When orthorhombic ZnGeN2 (Pna21, no. 33) (uniaxially strained by +2.25% along [100], zero transverse strain) is calculated with mBJ, the me* is 0.24 m_0.
We ran HSE on tetragonal Ag1 Eu1 F1 Te1 (P4/nmm, no. 129) and found that its me* is 0.23 m_0.
We ran HSE on tetragonal Bi1 P1 S1 Sr4 (I4mm, no. 107) (at 1 gigapascals) and found that its me* is 0.13 m_0.
We ran mBJ on cubic Fe2 Ge1 Zr1 (Fm-3m, no. 225) (remark: doubtful) and found that its me* is 1.31 m_0.
When monoclinic Hf1 Se4 Te1 (P2/m, no. 10) is calculated with HSE, the me* is 0.19 m_0.
We ran r2SCAN+D4 on monoclinic C10H2I2O2S2 (P21/c, no. 14) (at 4.5 gigapascals) (remark: doubtful) and found that its me* is 2.57 m_0.
When tetragonal Al1 B4 N5 (I-4, no. 82) (+1.5% axial strain in the [001] direction) is calculated with GFN1-xTB (tight binding), the me* is 1.88 m_0.
We ran GGA-PBEsol on K4Cu2AsSb (Amm2) (-2% uniaxial strain along [100]) and found that its me* is 0.36 m_0.
When monoclinic Mo1 S4 Te2 W2 (Cm, no. 8) (+2% axial strain in the [010] direction) is calculated with rev-vdW-DF2 (remark: doubtful), the me* is 0.68 m_0.
We ran GGA-PBEsol on Sr4PbS5 (I4/mmm) and found that its me* is 0.21 m_0.
When monoclinic Cd1 Li2 S2 Se2 Si1 (C2, no. 5) is calculated with mBJ, the me* is 0.30 m_0.
We ran r2SCAN+D3(BJ) on orthorhombic S3 Zr1 (Cmcm, no. 63) (uniaxially strained by +1.5% along [001], zero transverse strain) and found that its me* is 0.82 m_0.